Simulation summary

r2SCAN+rVV10 predicts that initially clean amorphous InGaZnO₄ with 6.0 O atoms per nm² each replaced by 2 F (1.16 nm^2 surface supercell) (remark: from a provisional projection; one patch of a glass that a learned potential made) has a mean ICOHP of the intact back bonds to O before the modification (surface Ga bonded to 2 F of the added atoms) of -5.59 eV and a mean ICOHP of the intact back bonds to O after the modification (surface Ga bonded to 2 F of the added atoms) of -5.33 eV. r2SCAN+rVV10 predicts that a rearranged form of α-cristobalite SiO2(101) with NH2, after replacing 0.6 NH2 per nm² by Cl (1.63 nm^2 surface supercell) (remark: from a provisional projection; the surface is metastable, as it has a lower form) has a mean ICOHP of the intact back bonds to O before the modification (surface Si bonded to 1 Cl of the added atoms) of -8.87 eV and a mean ICOHP of the intact back bonds to O after the modification (surface Si bonded to 1 Cl of the added atoms) of -8.95 eV.